Q: What does SOGGA11 give for RuPdAs (P4/nmm)?
A: The bulk modulus is 142 GPa.